Compound	Symmetry	System	Theory	Remark	E_form [eV]
SrAuAs	P63/mmc, No. 194	Cu(i)^× center, 24-atom cell, from the pure elements	DFT-LDA	doubtful: it includes the strain energy of another functional's geometry	1.7
Hf2ZrAl	P4/mmm, No. 123	Hf(Zr)^× center, 32-atom cell, from the pure elements	optPBE-vdW	doubtful: it includes the strain energy of another functional's geometry	0.1